Simulation summary

[DFT (r2SCAN)] Y4GaSbS9 (Aea2, No. 41): ΔHf = -1.80 eV per atom